La2YScO6 (P3m1) was studied in MACE-MPA-0 (machine-learned potential), where its ΔE_f equals -3.53 eV atom⁻¹.
RuNiGe4 (R-3m) was studied in LAK (remark: doubtful: it includes the strain energy of another functional's geometry), where its ΔE_f equals 0.00 eV atom⁻¹.